* LiLuOS in P4/nmm: DFT-HSE06 calculated band gap 3.93 eV
* ordered PbTe$_{0.8}$Se$_{0.2}$ in I4/mmm, No. 139: DFT-HSE06 calculated band gap 0.86 eV
* NaAuO2 in Pmma: DFT-HSE06 calculated band gap 2.68 eV
* Cu2MnP2O7 in C2/c: r²SCAN+U calculated band gap 2.19 eV
* CsRbTe in F-43m: DFT-r2SCAN calculated band gap 2.20 eV
* Cr$_5$F$_{12}$ in C222, No. 21: r²SCAN+U calculated band gap 1.84 eV
* CoMnN$_3$P in P2$_1$, No. 4: r²SCAN+rVV10 calculated band gap 0.99 eV
* K$_2$NiPt$_2$S$_4$ in Fmmm, No. 69: DFT-HSE06 calculated band gap 1.83 eV
* Ba$_2$CaO$_6$Po in P1, No. 1: r²SCANh calculated band gap 3.22 eV
* Ca2SiSe4 in Fddd: HSEsol calculated band gap 2.85 eV
* 1T-ZrS2 in P-3m1: DFT-r2SCAN calculated band gap 1.37 eV [experiment: band gap 1.82 eV]
* Li5SiN3 in Imm2, start: r²SCAN: GW (G0W0@r²SCAN) calculated band gap 4.39 eV
* Cs$_3$Sb$_7$ in P6$_3$, No. 173: DFT-HSE06 calculated band gap 1.73 eV
* RbTiF4 in P4/mmm: DFT-HSE06 calculated band gap 3.34 eV
* Ca$_3$O$_6$Te in R$\bar{3}$, No. 148: DFT-HSE06 calculated band gap 4.96 eV
* CrO$_6$Re$_2$ in P4$_2$/mnm, No. 136: DFT-PBE calculated band gap 0.00 eV
* Tl3VSe4 in I-43m: DFT-HSE06 calculated band gap 2.30 eV
* AlInTe$_3$ in Cm, No. 8: DFT-r2SCAN calculated band gap 0.96 eV
* CaSe$_4$SnSr$_2$ in P4/mmm, No. 123: DFT-HSE06 calculated band gap 0.75 eV
* Ga2(BO3)F3 in P321: DFT-r2SCAN calculated band gap 5.06 eV
* AgAuTe$_4$Tl$_2$ in I$\bar{4}$2m, No. 121: HSEsol calculated band gap 0.28 eV
* Cl$_2$Hg$_3$O in Imma, No. 74: DFT-HSE06 calculated band gap 1.27 eV
* La$_3$Ni in Pnma, No. 62: DFT-PBE calculated band gap 0.00 eV
* O$_5$PSb in C2/c, No. 15: DFT-r2SCAN calculated band gap 3.70 eV